Compound  System  Theory  Remark  Result
Mg-doped AlAs (F-43m, 6.8×10²⁰ cm⁻³, 3.12% of Al sites substituted)  periodic charge-neutral doping, pristine r2SCAN lattice constants, SOC not included  HSE06 on r2SCAN geometries  this method missed its lab check  Drude effective mass for an equal density of holes in the rigid bands of the undoped host 0.531 m₀; unscreened intraband plasma energy ħω_p of the dopant-free host with the Fermi level rigidly shifted to the same hole density 1.33 eV
Ge-doped GaP (F-43m, 3.9×10²⁰ cm⁻³, 1.56% of P sites substituted)  periodic charge-neutral doping, pristine r2SCAN lattice constants, SOC not included  TASK on r2SCAN geometries  the same calculation in HSE06 missed its lab check  Drude effective mass for an equal density of holes in the rigid bands of the undoped host 0.423 m₀; unscreened intraband plasma energy ħω_p of the dopant-free host with the Fermi level rigidly shifted to the same hole density 1.12 eV
Si-doped AlAs (F-43m, 6.8×10²⁰ cm⁻³, 3.12% of As sites substituted)  periodic charge-neutral doping, pristine r2SCAN lattice constants, SOC not included  LAK on r2SCAN geometries  the same calculation in HSE06 missed its lab check  Drude effective mass for an equal density of holes in the rigid bands of the undoped host 0.568 m₀; unscreened intraband plasma energy ħω_p of the dopant-free host with the Fermi level rigidly shifted to the same hole density 1.29 eV
Cd-substituted InAlP₂ (P-4m2, 6.25% of Al atoms replaced, dopant density 6.8×10²⁰ cm⁻³)  neutral dopants arranged periodically in an ordered alloy, fixed undoped r2SCAN cell, without spin-orbit interaction  LAK on r2SCAN geometries  the same calculation in HSE06 missed its lab check  Drude effective mass for an equal density of holes in the rigid bands of the undoped host 0.700 m₀; unscreened intraband plasma energy ħω_p of the dopant-free host with the Fermi level rigidly shifted to the same hole density 1.16 eV
Mg-doped GaP (F-43m, 6.25% of Ga sites substituted, 1.5×10²¹ cm⁻³)  periodic charge-neutral doping, pristine r2SCAN lattice constants, SOC not included  HSE06 on r2SCAN geometries  this method missed its lab check  Drude effective mass for an equal density of holes in the rigid bands of the undoped host 0.475 m₀; unscreened intraband plasma energy ħω_p of the dopant-free host with the Fermi level rigidly shifted to the same hole density 2.12 eV
InAlP2 (P-4m2) with Si on 12.5% of the In sites (1.4×10²¹ cm⁻³)  ordered alloy, periodic array of neutral dopants, at the undoped r2SCAN lattice, no spin-orbit coupling  LAK on r2SCAN geometries  the same calculation in HSE06 missed its lab check; the sampled k-points may miss some valleys  conductivity effective mass of the undoped host with an equal electron concentration in jellium 0.490 m₀; bare free-carrier plasmon energy of the impurity-free host with the same number of added electrons in jellium 1.96 eV
Cd-doped SiGe (F-43m, 7.3×10²⁰ cm⁻³, 3.12% of Ge sites substituted)  neutral dopants arranged periodically in an ordered alloy, fixed undoped r2SCAN cell, without spin-orbit interaction  TASK on r2SCAN geometries  the same calculation in HSE06 missed its lab check  Drude effective mass for an equal density of holes in the rigid bands of the undoped host 0.321 m₀; unscreened intraband plasma energy ħω_p of the dopant-free host with the Fermi level rigidly shifted to the same hole density 2.51 eV
InAlP₂(P-4m2):Se_P 6.25%, 1.4×10²¹ cm⁻³  neutral dopants arranged periodically in an ordered alloy, fixed undoped r2SCAN cell, without spin-orbit interaction  LAK on r2SCAN geometries  the same calculation in HSE06 missed its lab check  m*_opt (undoped host, rigid bands, same electron concentration) 0.489 m₀; unscreened ħω_p (undoped host, rigid bands, same electron concentration) 1.96 eV